First-principles data

Q: What does r2SCAN+rVV10 give for a lone Re ad-atom on Ti(0001) (remark: this method missed its lab check on barriers)?
A: The hopping diffusion barrier E<sub>hop</sub> along the lowest-barrier direction is 0.208 eV.

Q: What does rev-vdW-DF2 give for a single In adatom on TiN(111), with a full layer of NH in the places of the next N (remark: the same calculation in r2SCAN+rVV10 missed its lab check on barriers; an idealized termination)?
A: The hopping diffusion barrier E<sub>hop</sub> along the lowest-barrier direction is 0.217 eV.

Task: estimate the rev-vdW-DF2 result for an isolated Ta atom on a graphene sheet under 3% in-plane biaxial tensile strain (remark: the same calculation in r2SCAN+rVV10 missed its lab check on barriers; a closer site of lower spin may have been missed).
Answer: hopping diffusion barrier E<sub>hop</sub> along the lowest-barrier direction 0.735 eV

Task: estimate the DFT-PBEsol result for a single adatom of W on Ru(0001) with one quarter of its top-layer sites taken by Cr (remark: not checked against measurements; the added element's arrangement is assumed).
Answer: hopping diffusion barrier E<sub>hop</sub> along the lowest-barrier direction 0.784 eV

Q: What does r2SCAN+rVV10 give for isolated Au(ads) on biaxially strained Co(0001) (ε = −1.5%, compressive) (remark: not checked against measurements)?
A: The hopping diffusion barrier E<sub>hop</sub> along the lowest-barrier direction is 0.081 eV.

Q: What does DFT-PBEsol give for a lone cobalt atom on copper (111) carrying 25% of a monolayer of nitrogen (remark: not checked against measurements; a lower route may have been missed; the adatom is metastable, as it's lower once it enters or rearranges the surface; it may sink or react before it hops; functionals disagree on its spin; the added element's arrangement is assumed)?
A: The hopping diffusion barrier E<sub>hop</sub> along the lowest-barrier direction is 0.966 eV.

Task: estimate the RPBE result for a lone Mg ad-atom on Rh(111) (remark: the same calculation in r2SCAN+rVV10 missed its lab check on barriers).
Answer: hopping diffusion barrier E<sub>hop</sub> along the lowest-barrier direction 0.077 eV

Q: What does HSE06//r2SCAN+rVV10 give for a single Nb adatom on bare GaN(10-10) (remark: the same calculation in r2SCAN+rVV10 missed its lab check on barriers; the adatom is metastable, as it's lower once it enters or rearranges the surface; assumes that the spin changes freely along the path)?
A: The hopping diffusion barrier E<sub>hop</sub> along the lowest-barrier direction is 1.092 eV and the activation energy for surface diffusion by hopping, second-lowest-barrier direction is 3.044 eV.

Task: estimate the HSE06//r2SCAN+rVV10 result for a lone Al adatom on bare anatase TiO<sub>2</sub>(101) (remark: the same calculation in r2SCAN+rVV10 missed its lab check on barriers; the adatom is metastable, as it's lower once it enters or rearranges the surface; it lies within the top layers, so is no ordinary adatom; the program warned about an electronic state).
Answer: hopping diffusion barrier E<sub>hop</sub> along the lowest-barrier direction 0.939 eV and activation energy for surface diffusion by hopping, second-lowest-barrier direction 1.682 eV

Q: What does rev-vdW-DF2 give for an individual In atom on an uncovered ZrN(100) substrate (remark: the same calculation in r2SCAN+rVV10 missed its lab check on barriers; the program warned about an electronic state)?
A: The hopping diffusion barrier E<sub>hop</sub> along the lowest-barrier direction is 0.510 eV.

Task: estimate the DFT-PBEsol result for a single Pt adatom on Ta(110) under 3% of biaxial compression (remark: not checked against measurements).
Answer: hopping diffusion barrier E<sub>hop</sub> along the lowest-barrier direction 0.651 eV

Task: estimate the r2SCAN+rVV10 result for isolated Mn(ads) on biaxially strained Mo(110) (ε = −3%, compressive) (remark: not checked against measurements).
Answer: hopping diffusion barrier E<sub>hop</sub> along the lowest-barrier direction 0.261 eV

Task: estimate the rev-vdW-DF2 result for a single Pb adatom on monolayer MoSe2 (remark: the same calculation in r2SCAN+rVV10 missed its lab check on barriers).
Answer: hopping diffusion barrier E<sub>hop</sub> along the lowest-barrier direction 0.126 eV

Q: What does DFT-PBEsol give for isolated Cr_ad on H:Si(100)-(2×1) (one Si–H bond per dimer atom) (remark: the same calculation in r2SCAN+rVV10 missed its lab check on barriers; the adatom is metastable, as it's lower once it enters or rearranges the surface; it lies within the top layers, so is no ordinary adatom; assumes that the spin changes freely along the path)?
A: The hopping diffusion barrier E<sub>hop</sub> along the lowest-barrier direction is 0.797 eV.

Task: estimate the r2SCAN+rVV10 result for an individual Sb atom on an uncovered TiC(100) substrate (remark: this method missed its lab check on barriers).
Answer: hopping diffusion barrier E<sub>hop</sub> along the lowest-barrier direction 0.221 eV

Q: What does r2SCAN+rVV10 give for a lone Ga ad-atom on Ag(111) (remark: this method missed its lab check on barriers)?
A: The hopping diffusion barrier E<sub>hop</sub> along the lowest-barrier direction is 0.052 eV.

Q: What does RPBE give for a lone Nb ad-atom on Mg(0001) (remark: the same calculation in r2SCAN+rVV10 missed its lab check on barriers)?
A: The hopping diffusion barrier E<sub>hop</sub> along the lowest-barrier direction is 0.044 eV.

Task: estimate the HSE06//r2SCAN+rVV10 result for Mn adatom on monolayer WSe<sub>2</sub>, biaxial tensile strain ε = 3%, single-adatom limit (remark: the same calculation in r2SCAN+rVV10 missed its lab check on barriers).
Answer: hopping diffusion barrier E<sub>hop</sub> along the lowest-barrier direction 0.243 eV

Task: estimate the r2SCAN+rVV10 result for an individual C atom on an uncovered GaAs(110) substrate (remark: this method missed its lab check on barriers; the adatom is metastable, as it's lower once it enters or rearranges the surface; it may sink or react before it hops; assumes that the spin changes freely along the path).
Answer: hopping diffusion barrier E<sub>hop</sub> along the lowest-barrier direction 0.935 eV and activation energy for surface diffusion by hopping, second-lowest-barrier direction 2.084 eV

Task: estimate the DFT-PBEsol result for a single Pt adatom on Pt(111) with a quarter monolayer of I (remark: not checked against measurements; a lower route may have been missed; the adatom is metastable, as it's lower once it enters or rearranges the surface; it may sink or react before it hops; the added element's arrangement is assumed).
Answer: hopping diffusion barrier E<sub>hop</sub> along the lowest-barrier direction 0.695 eV

Q: What does r2SCAN+rVV10 in VASP give for Hf/1T-HfS<sub>2</sub> monolayer (single adatom) (remark: this method missed its lab check on barriers; may depend on the cell and k-mesh; assumes that the spin changes freely along the path)?
A: The hopping diffusion barrier E<sub>hop</sub> along the lowest-barrier direction is 0.839 eV.

Q: What does r2SCAN+rVV10 give for a lone S ad-atom on W(211) (remark: this method missed its lab check on barriers; the program warned about an electronic state; the slab's magnetism may be an artefact)?
A: The hopping diffusion barrier E<sub>hop</sub> along the lowest-barrier direction is 0.300 eV and the activation energy for surface diffusion by hopping, second-lowest-barrier direction is 0.460 eV.

Task: estimate the DFT-PBEsol result for an individual Sb atom on an uncovered InAs(110) substrate (remark: the same calculation in r2SCAN+rVV10 missed its lab check on barriers).
Answer: hopping diffusion barrier E<sub>hop</sub> along the lowest-barrier direction 0.250 eV and activation energy for surface diffusion by hopping, second-lowest-barrier direction 0.941 eV

Q: What does RPBE give for a single Bi adatom on Fe(100) (remark: the same calculation in r2SCAN+rVV10 missed its lab check on barriers)?
A: The hopping diffusion barrier E<sub>hop</sub> along the lowest-barrier direction is 0.676 eV and the E<sub>exch</sub>, barrier for swapping with a top-layer atom is 1.100 eV.

Task: estimate the DFT-PBEsol result for a lone Pb ad-atom on Au(100) (remark: the same calculation in r2SCAN+rVV10 missed its lab check on barriers).
Answer: hopping diffusion barrier E<sub>hop</sub> along the lowest-barrier direction 0.633 eV and E<sub>exch</sub>, barrier for swapping with a top-layer atom 0.456 eV

Q: What does DFT-PBEsol give for one Co atom adsorbed on the Al(111) slab with an applied equibiaxial tensile strain of 3% (remark: not checked against measurements; the adatom is metastable, as it's lower once it enters or rearranges the surface; it's partly embedded in the top layer)?
A: The hopping diffusion barrier E<sub>hop</sub> along the lowest-barrier direction is 0.615 eV and the E<sub>exch</sub>, barrier for swapping with a top-layer atom is 0.000 eV.

Task: estimate the DFT-PBEsol result for a lone Sb ad-atom on Pd(111) (remark: the same calculation in r2SCAN+rVV10 missed its lab check on barriers).
Answer: hopping diffusion barrier E<sub>hop</sub> along the lowest-barrier direction 0.140 eV

Q: What does RPBE give for an adsorbed Hf monomer on clean θ-TaN(0001) (Ta-terminated) (remark: the same calculation in r2SCAN+rVV10 missed its lab check on barriers)?
A: The hopping diffusion barrier E<sub>hop</sub> along the lowest-barrier direction is 0.225 eV.

Task: estimate the r2SCAN+rVV10 result for a single Mo adatom on monolayer 1T-PtSe2 (remark: this method missed its lab check on barriers; the adatom is metastable, as it's lower once it enters or rearranges the surface; it may sink or react before it hops; assumes that the spin changes freely along the path).
Answer: hopping diffusion barrier E<sub>hop</sub> along the lowest-barrier direction 0.631 eV

Q: What does r2SCAN+rVV10 give for one Ir atom adsorbed on the Ni(111) slab with an applied equibiaxial tensile strain of 1.5% (remark: not checked against measurements)?
A: The hopping diffusion barrier E<sub>hop</sub> along the lowest-barrier direction is 0.079 eV.

Q: What does rev-vdW-DF2 give for an individual Ta atom on an uncovered RuAl(110) substrate (remark: the same calculation in r2SCAN+rVV10 missed its lab check on barriers)?
A: The hopping diffusion barrier E<sub>hop</sub> along the lowest-barrier direction is 1.710 eV.

Q: What does r2SCAN+rVV10 give for an individual Fe atom on an uncovered MgO(100) substrate (remark: this method missed its lab check on barriers)?
A: The hopping diffusion barrier E<sub>hop</sub> along the lowest-barrier direction is 0.838 eV.